compound & space group & case & method & effective mass of electrons [m_0] \\
\hline
Ca1 O1 S1 & #44 & - & r2SCAN & 0.50 \\
Ag1 Ca2 Cu1 F2 S2 & #115 & keeping the Sr$_{2}$AgCuS$_{2}$F$_{2}$ lattice & PBEsol & 0.28 \\